Computed values

| Compound | Symmetry | Theory | Remark | Formation energy referenced to the Pm phases of Mo<sub>3</sub>ReS<sub>4</sub>Te<sub>4</sub> and Ta<sub>3</sub>ReS<sub>4</sub>Te<sub>4</sub> [meV/atom] |
|---|---|---|---|---|
| Mo2ReS4TaTe4 | No. 6 | r²SCAN+rVV10 | doubtful: it includes the strain energy of another functional's geometry | -13.87 |